First-principles data

## TaVW2 (Fm-3m)
SCAN results
remark: doubtful: it includes the strain energy of another functional's geometry
ΔHf: -0.05 eV atom⁻¹

## I4 In1 Na2 Tl1 (Imma, No. 74)
r2SCAN meta-GGA results
ΔHf: -1.17 eV atom⁻¹

## Ir1 Mo4 Ni2 Rh1 (P4/mmm, No. 123)
PET-OMat-S (machine-learned potential) results
ΔHf: -0.11 eV atom⁻¹

## S4 Sb1 Sr1 (P-1, No. 2)
r2SCAN meta-GGA results
remark: doubtful: it includes the strain energy of another functional's geometry
ΔHf: -0.89 eV atom⁻¹

## Br6 K2 Sn1 (I4/m, No. 87)
HSE06 hybrid DFT results
ΔHf: -1.34 eV atom⁻¹
experiment: Br6 K2 Sn1 (phase not stated): formation enthalpy = -1218 kJ/mol, or -1.4026 eV/atom (298 K)

## Ca1 I4 V1 (P2/m, No. 10)
r²SCAN+rVV10 results
remark: doubtful: it includes the strain energy of another functional's geometry
ΔHf: -1.58 eV atom⁻¹

## As2 Cu2 Pb1 Sr1 (P-3m1, No. 164)
SCAN results
remark: doubtful: it includes the strain energy of another functional's geometry
ΔHf: -0.44 eV atom⁻¹

## Bi1 Y1 (Pm-3m, No. 221)
r2SCAN meta-GGA results
ΔHf: -0.75 eV atom⁻¹
experiment: Bi1 Y1 (NaCl type, Fm-3m): formation enthalpy = -44 kcal/mol

## La4 P1 S1 Te2 (P2/m, No. 10)
HSE06 hybrid DFT results
ΔHf: -2.00 eV atom⁻¹

## SrNbPS2 (P4/mmm)
WC results
remark: doubtful: it includes the strain energy of another functional's geometry
ΔHf: -1.06 eV atom⁻¹

## ordered In0.25Ga0.75As0.75Sb0.25 (R3m, No. 160)
r²SCAN-L results
remark: doubtful: it includes the strain energy of another functional's geometry
ΔHf: -0.28 eV atom⁻¹

## HfZr2Li3 (I4/mmm)
DFT (PBEsol) results
ΔHf: 0.42 eV atom⁻¹